Relaxed structures from a DFT study of atomic N adsorbed on Ru(0001) precovered with 0.6 cymene per nm²

They can include metastable forms and reference structures, such as a clean host or a free molecule. Learned potentials proposed many of the starting structures, and made any amorphous part.

A slab (C10H14NRu100), relaxed in rev-vdW-DF2 with the first 50 atoms held:
125
Lattice="13.5531 0 0 -6.7765 11.7373 0 0 0 25" pbc="T T F"
Ru 0 1.565 6
Ru 2.711 1.565 6
Ru 5.421 1.565 6
Ru 8.132 1.565 6
Ru 10.842 1.565 6
Ru -1.355 3.912 6
Ru 1.355 3.912 6
Ru 4.066 3.912 6
Ru 6.777 3.912 6
Ru 9.487 3.912 6
Ru -2.711 6.26 6
Ru 0 6.26 6
Ru 2.711 6.26 6
Ru 5.421 6.26 6
Ru 8.132 6.26 6
Ru -4.066 8.607 6
Ru -1.355 8.607 6
Ru 1.355 8.607 6
Ru 4.066 8.607 6
Ru 6.776 8.607 6
Ru -5.421 10.955 6
Ru -2.711 10.955 6
Ru 0 10.955 6
Ru 2.711 10.955 6
Ru 5.421 10.955 6
Ru 1.355 0.782 8.138
Ru 4.066 0.782 8.138
Ru 6.777 0.782 8.138
Ru 9.487 0.782 8.138
Ru 12.198 0.782 8.138
Ru 0 3.13 8.138
Ru 2.711 3.13 8.138
Ru 5.421 3.13 8.138
Ru 8.132 3.13 8.138
Ru 10.843 3.13 8.138
Ru -1.355 5.477 8.138
Ru 1.355 5.477 8.138
Ru 4.066 5.477 8.138
Ru 6.777 5.477 8.138
Ru 9.487 5.477 8.138
Ru -2.711 7.825 8.138
Ru 0 7.825 8.138
Ru 2.711 7.825 8.138
Ru 5.421 7.825 8.138
Ru 8.132 7.825 8.138
Ru -4.066 10.172 8.138
Ru -1.355 10.172 8.138
Ru 1.355 10.172 8.138
Ru 4.066 10.172 8.138
Ru 6.777 10.172 8.138
Ru 10.844 1.566 10.232
Ru -0.002 1.561 10.288
Ru 2.712 1.566 10.273
Ru 5.42 1.565 10.264
Ru 8.134 1.563 10.289
Ru -1.359 3.911 10.299
Ru 1.364 3.917 10.275
Ru 4.066 3.914 10.271
Ru 6.767 3.918 10.267
Ru 9.491 3.907 10.29
Ru -2.706 6.263 10.273
Ru -0.003 6.265 10.281
Ru 2.714 6.263 10.264
Ru 5.421 6.256 10.271
Ru 8.13 6.264 10.266
Ru -4.062 8.608 10.278
Ru -1.356 8.605 10.252
Ru 1.361 8.609 10.278
Ru 4.068 8.599 10.273
Ru 6.782 8.605 10.28
Ru -5.42 10.955 10.279
Ru -2.712 10.953 10.275
Ru 0.002 10.954 10.272
Ru 2.716 10.964 10.301
Ru 5.426 10.96 10.289
Ru 1.363 0.777 12.345
Ru 4.061 0.822 12.33
Ru 6.777 0.818 12.334
Ru 2.712 3.124 12.341
Ru 5.427 3.123 12.34
Ru 0.072 3.171 12.333
Ru 8.054 3.163 12.329
Ru 9.456 5.447 12.338
Ru 1.378 5.457 12.333
Ru 4.064 5.478 12.338
Ru 6.768 5.471 12.333
Ru 2.75 7.804 12.332
Ru 5.423 7.827 12.341
Ru 8.091 7.816 12.339
Ru 4.085 10.089 12.331
Ru 6.782 10.17 12.346
Ru 12.277 0.739 12.412
Ru 9.422 0.757 12.404
Ru 10.844 3.204 12.404
Ru -1.352 5.433 12.352
Ru -2.749 7.788 12.433
Ru 0.026 7.814 12.383
Ru -4.1 10.199 12.354
Ru -1.351 10.197 12.357
Ru 1.403 10.197 12.356
N 10.85 1.564 13.396
C -2.676 9.325 14.363
H 9.537 5.35 14.534
C -1.643 7.11 14.466
C -1.378 9.966 14.501
H 1.452 10.604 14.517
C -0.324 7.717 14.553
C -2.848 7.898 14.575
C -0.199 9.138 14.607
H -3.55 9.959 14.609
H -1.699 6.047 14.741
H 8.572 7.757 14.742
H -1.344 10.966 14.944
H 0.487 7.109 14.964
C 1.066 9.75 15.136
H 1.872 9.013 15.242
C -4.088 7.419 15.325
C 9.382 5.908 15.489
H 8.391 5.611 15.859
H 0.869 10.219 16.117
H 10.145 5.532 16.189
H -4.216 9.187 16.629
C -4.167 8.092 16.707
H 8.489 7.751 17.244
H -3.284 7.829 17.313

A slab (C10H14NRu100), relaxed in rev-vdW-DF2 with the first 50 atoms held:
125
Lattice="13.5531 0 0 -6.7765 11.7373 0 0 0 25" pbc="T T F"
Ru 0 1.565 6
Ru 2.711 1.565 6
Ru 5.421 1.565 6
Ru 8.132 1.565 6
Ru 10.842 1.565 6
Ru -1.355 3.912 6
Ru 1.355 3.912 6
Ru 4.066 3.912 6
Ru 6.777 3.912 6
Ru 9.487 3.912 6
Ru -2.711 6.26 6
Ru 0 6.26 6
Ru 2.711 6.26 6
Ru 5.421 6.26 6
Ru 8.132 6.26 6
Ru -4.066 8.607 6
Ru -1.355 8.607 6
Ru 1.355 8.607 6
Ru 4.066 8.607 6
Ru 6.776 8.607 6
Ru -5.421 10.955 6
Ru -2.711 10.955 6
Ru 0 10.955 6
Ru 2.711 10.955 6
Ru 5.421 10.955 6
Ru 1.355 0.782 8.138
Ru 4.066 0.782 8.138
Ru 6.777 0.782 8.138
Ru 9.487 0.782 8.138
Ru 12.198 0.782 8.138
Ru 0 3.13 8.138
Ru 2.711 3.13 8.138
Ru 5.421 3.13 8.138
Ru 8.132 3.13 8.138
Ru 10.843 3.13 8.138
Ru -1.355 5.477 8.138
Ru 1.355 5.477 8.138
Ru 4.066 5.477 8.138
Ru 6.777 5.477 8.138
Ru 9.487 5.477 8.138
Ru -2.711 7.825 8.138
Ru 0 7.825 8.138
Ru 2.711 7.825 8.138
Ru 5.421 7.825 8.138
Ru 8.132 7.825 8.138
Ru -4.066 10.172 8.138
Ru -1.355 10.172 8.138
Ru 1.355 10.172 8.138
Ru 4.066 10.172 8.138
Ru 6.777 10.172 8.138
Ru 10.842 1.564 10.232
Ru -0.009 1.562 10.299
Ru 2.712 1.567 10.278
Ru 5.42 1.56 10.276
Ru 8.136 1.561 10.301
Ru -1.361 3.911 10.292
Ru 1.361 3.917 10.271
Ru 4.061 3.916 10.267
Ru 6.768 3.918 10.273
Ru 9.491 3.911 10.289
Ru -2.711 6.262 10.28
Ru 0.002 6.263 10.278
Ru 2.715 6.262 10.269
Ru 5.419 6.26 10.273
Ru 8.13 6.263 10.275
Ru -4.063 8.608 10.277
Ru -1.357 8.607 10.276
Ru 1.355 8.607 10.265
Ru 4.066 8.598 10.27
Ru 6.776 8.611 10.267
Ru -5.421 10.952 10.274
Ru -2.712 10.957 10.25
Ru -0.003 10.956 10.271
Ru 2.709 10.959 10.294
Ru 5.423 10.959 10.285
Ru 0.06 3.191 12.329
Ru 2.71 3.171 12.33
Ru 5.431 3.164 12.332
Ru 8.058 3.173 12.333
Ru -1.351 5.481 12.346
Ru 1.354 5.478 12.34
Ru 4.066 5.477 12.338
Ru 6.782 5.478 12.34
Ru 9.488 5.485 12.345
Ru 0.032 7.796 12.33
Ru 2.713 7.825 12.338
Ru 5.428 7.83 12.341
Ru 8.102 7.802 12.332
Ru 4.068 10.091 12.335
Ru 1.396 10.16 12.335
Ru 6.74 10.152 12.336
Ru 9.415 0.741 12.412
Ru 12.248 0.737 12.401
Ru 1.317 0.807 12.368
Ru 4.067 0.82 12.368
Ru 6.817 0.804 12.359
Ru 10.838 3.214 12.412
Ru -2.708 7.782 12.354
Ru -1.316 10.146 12.405
Ru -4.092 10.151 12.366
N 10.841 1.567 13.398
H 0.967 1.019 14.216
C -2.614 9.498 14.411
C -1.393 11.614 14.412
C 4.139 0.614 14.531
C -3.876 10.206 14.527
C -1.344 10.176 14.548
C -3.891 11.646 14.614
H 6.299 0.429 14.687
H -2.633 8.428 14.686
H 4.208 1.622 14.941
H -4.713 9.643 14.94
H -0.133 8.448 15.043
H 0.759 9.993 15.038
C 1.634 0.631 15.088
H 2.455 2.664 15.235
H 7.061 10.64 15.23
C -0.208 9.522 15.289
C -6.125 11.474 15.849
C 1.918 1.926 15.853
H 13.324 0.327 16.14
H 0.967 2.391 16.149
H -0.36 9.614 16.38
H 2.507 1.724 16.761
H -5.659 11.066 16.759

A slab (C10H14NRu100), relaxed in rev-vdW-DF2 with the first 50 atoms held:
125
Lattice="13.5531 0 0 -6.7765 11.7373 0 0 0 25" pbc="T T F"
Ru 0 1.565 6
Ru 2.711 1.565 6
Ru 5.421 1.565 6
Ru 8.132 1.565 6
Ru 10.842 1.565 6
Ru -1.355 3.912 6
Ru 1.355 3.912 6
Ru 4.066 3.912 6
Ru 6.777 3.912 6
Ru 9.487 3.912 6
Ru -2.711 6.26 6
Ru 0 6.26 6
Ru 2.711 6.26 6
Ru 5.421 6.26 6
Ru 8.132 6.26 6
Ru -4.066 8.607 6
Ru -1.355 8.607 6
Ru 1.355 8.607 6
Ru 4.066 8.607 6
Ru 6.776 8.607 6
Ru -5.421 10.955 6
Ru -2.711 10.955 6
Ru 0 10.955 6
Ru 2.711 10.955 6
Ru 5.421 10.955 6
Ru 1.355 0.782 8.138
Ru 4.066 0.782 8.138
Ru 6.777 0.782 8.138
Ru 9.487 0.782 8.138
Ru 12.198 0.782 8.138
Ru 0 3.13 8.138
Ru 2.711 3.13 8.138
Ru 5.421 3.13 8.138
Ru 8.132 3.13 8.138
Ru 10.843 3.13 8.138
Ru -1.355 5.477 8.138
Ru 1.355 5.477 8.138
Ru 4.066 5.477 8.138
Ru 6.777 5.477 8.138
Ru 9.487 5.477 8.138
Ru -2.711 7.825 8.138
Ru 0 7.825 8.138
Ru 2.711 7.825 8.138
Ru 5.421 7.825 8.138
Ru 8.132 7.825 8.138
Ru -4.066 10.172 8.138
Ru -1.355 10.172 8.138
Ru 1.355 10.172 8.138
Ru 4.066 10.172 8.138
Ru 6.777 10.172 8.138
Ru -2.712 10.956 10.232
Ru -0.01 1.572 10.27
Ru 2.716 1.569 10.295
Ru 5.417 1.562 10.297
Ru 8.141 1.569 10.274
Ru 10.843 1.566 10.272
Ru -1.356 3.909 10.267
Ru 1.355 3.914 10.267
Ru 4.07 3.917 10.272
Ru 6.774 3.915 10.278
Ru 9.491 3.914 10.263
Ru -2.708 6.251 10.273
Ru -0.002 6.261 10.274
Ru 2.714 6.261 10.281
Ru 5.42 6.259 10.251
Ru 8.136 6.264 10.278
Ru -4.061 8.618 10.301
Ru -1.35 8.614 10.289
Ru 1.357 8.607 10.278
Ru 4.066 8.604 10.277
Ru 6.776 8.608 10.275
Ru -5.419 10.952 10.288
Ru -0.003 10.953 10.288
Ru 2.713 10.956 10.274
Ru 5.422 10.954 10.266
Ru 1.282 0.82 12.334
Ru 6.849 0.825 12.332
Ru 9.49 0.774 12.341
Ru 12.202 0.776 12.341
Ru -0.005 3.119 12.334
Ru 2.679 3.099 12.341
Ru 8.165 3.103 12.33
Ru 10.844 3.132 12.337
Ru -1.361 5.479 12.336
Ru 1.317 5.466 12.337
Ru 9.53 5.458 12.329
Ru -2.689 7.742 12.33
Ru -0.001 7.83 12.342
Ru 2.676 7.854 12.343
Ru 1.362 10.166 12.345
Ru 4.062 10.201 12.333
Ru 6.774 10.212 12.336
Ru 4.064 0.866 12.409
Ru 5.425 3.086 12.365
Ru 4.015 5.461 12.431
Ru 6.814 5.46 12.37
Ru 5.421 7.841 12.365
Ru 8.178 7.852 12.363
Ru -1.278 10.133 12.41
Ru -4.13 10.15 12.402
N -2.704 10.958 13.394
C 5.332 4.661 14.356
H 8.216 8.309 14.437
C 6.596 5.357 14.528
H 1.28 5.721 14.482
C 4.115 6.781 14.464
C 5.37 7.519 14.518
H 5.348 3.581 14.606
C 4.066 5.343 14.573
C 6.61 6.784 14.601
H 3.214 7.345 14.745
H 2.802 3.637 14.818
H 7.445 4.8 14.932
H 5.343 8.517 14.967
C 7.841 7.479 15.105
H 8.671 6.783 15.276
C 2.985 4.6 15.352
C 1.663 5.343 15.462
H 0.878 4.688 15.865
H 7.613 8.019 16.041
H 1.743 6.232 16.109
H 4.407 3.637 16.726
C 3.5 4.256 16.762
H 2.733 3.702 17.322
H 3.734 5.176 17.321

A slab (C10H14NRu100), relaxed in rev-vdW-DF2 with the first 50 atoms held:
125
Lattice="13.5531 0 0 -6.7765 11.7373 0 0 0 25" pbc="T T F"
Ru 0 1.565 6
Ru 2.711 1.565 6
Ru 5.421 1.565 6
Ru 8.132 1.565 6
Ru 10.842 1.565 6
Ru -1.355 3.912 6
Ru 1.355 3.912 6
Ru 4.066 3.912 6
Ru 6.777 3.912 6
Ru 9.487 3.912 6
Ru -2.711 6.26 6
Ru 0 6.26 6
Ru 2.711 6.26 6
Ru 5.421 6.26 6
Ru 8.132 6.26 6
Ru -4.066 8.607 6
Ru -1.355 8.607 6
Ru 1.355 8.607 6
Ru 4.066 8.607 6
Ru 6.776 8.607 6
Ru -5.421 10.955 6
Ru -2.711 10.955 6
Ru 0 10.955 6
Ru 2.711 10.955 6
Ru 5.421 10.955 6
Ru 1.355 0.782 8.138
Ru 4.066 0.782 8.138
Ru 6.777 0.782 8.138
Ru 9.487 0.782 8.138
Ru 12.198 0.782 8.138
Ru 0 3.13 8.138
Ru 2.711 3.13 8.138
Ru 5.421 3.13 8.138
Ru 8.132 3.13 8.138
Ru 10.843 3.13 8.138
Ru -1.355 5.477 8.138
Ru 1.355 5.477 8.138
Ru 4.066 5.477 8.138
Ru 6.777 5.477 8.138
Ru 9.487 5.477 8.138
Ru -2.711 7.825 8.138
Ru 0 7.825 8.138
Ru 2.711 7.825 8.138
Ru 5.421 7.825 8.138
Ru 8.132 7.825 8.138
Ru -4.066 10.172 8.138
Ru -1.355 10.172 8.138
Ru 1.355 10.172 8.138
Ru 4.066 10.172 8.138
Ru 6.777 10.172 8.138
Ru 10.844 1.567 10.236
Ru 8.131 6.262 10.247
Ru -0.002 1.561 10.285
Ru 2.712 1.564 10.272
Ru 5.415 1.562 10.275
Ru 8.136 1.559 10.303
Ru -1.361 3.911 10.276
Ru 1.36 3.912 10.27
Ru 4.061 3.917 10.266
Ru 6.773 3.915 10.275
Ru 9.491 3.911 10.291
Ru -2.713 6.262 10.272
Ru -0.002 6.256 10.278
Ru 2.709 6.258 10.27
Ru 5.418 6.256 10.278
Ru -4.063 8.602 10.277
Ru -1.354 8.606 10.287
Ru 1.353 8.604 10.277
Ru 4.06 8.601 10.282
Ru 6.78 8.609 10.277
Ru -5.424 10.954 10.264
Ru -2.712 10.958 10.277
Ru -0.005 10.954 10.269
Ru 2.708 10.963 10.29
Ru 5.423 10.963 10.287
Ru 1.356 0.779 12.345
Ru 4.062 0.784 12.342
Ru 6.774 0.786 12.349
Ru 2.707 3.125 12.342
Ru 5.397 3.099 12.331
Ru 8.06 3.121 12.341
Ru 0.068 3.164 12.329
Ru -1.319 5.458 12.336
Ru 1.355 5.476 12.342
Ru 4.023 5.451 12.329
Ru 0 7.815 12.341
Ru 2.684 7.827 12.336
Ru 4.05 10.12 12.328
Ru -4.057 10.208 12.331
Ru -1.366 10.168 12.341
Ru 1.354 10.171 12.345
Ru 6.78 10.212 12.332
Ru 9.409 0.731 12.412
Ru 12.28 0.732 12.412
Ru 10.869 3.183 12.39
Ru 6.746 5.459 12.363
Ru 9.524 5.453 12.417
Ru 5.386 7.845 12.366
Ru -2.67 7.851 12.355
Ru 8.135 7.861 12.367
N 10.849 1.553 13.392
H 4.97 8.06 14.184
C 8.215 4.829 14.431
C 9.408 6.96 14.412
C 6.943 5.523 14.527
C 8.155 7.684 14.523
C 9.475 5.523 14.566
C 6.907 6.962 14.598
H 8.206 3.762 14.713
H -3.237 7.525 14.689
H 6.109 4.951 14.932
H 8.21 8.693 14.933
H -1.978 5.366 15.072
C 5.644 7.672 15.058
H 10.684 3.824 15.158
H 4.312 5.928 15.192
H 6.444 9.714 15.215
C 10.609 4.907 15.343
C 4.663 6.769 15.812
C 5.906 8.971 15.826
H 3.773 7.351 16.091
H 4.947 9.426 16.111
H 10.45 5.062 16.427
H 5.125 6.37 16.729
H 6.486 8.773 16.742
